DFT results

formula	system	theory	remark	gallium 2p core-level binding energy minus its mean value in the film without defects [eV]
InGaZnO4 (amorphous, quench rate = 270 K/ps)	Ga atom (with a share of the trapped electrons; neighbours O at 1.84, 1.91 and 1.95 Å; nearest metal Ga at 2.46 Å; 3.04 Å from the defect) at interstitial H (charge -1; as a hydroxyl; nearest metals Zn at 2.6 Å, In at 2.6 Å, In at 2.7 Å, Ga at 3.0 Å and In at 3.4 Å)	LAK ΔSCF on r²SCAN geometries	not checked against measurements; a learned potential made the glass; metals trap two of the electrons, and in HSE06 such forms are almost never as stable as charge +1; without the cell's charged background, about 0.2 eV higher per unit of positive charge	-0.29